DFT results

* Cu5 F8 La1 (space group I4̄m2, #119): PET-MAD-S 1.6 (machine-learned potential) E_f -2.04 eV per atom
* Si3O4 (space group P21/c): optB86b-vdW (remark: doubtful: it includes the strain energy of another functional's geometry) E_f -2.17 eV per atom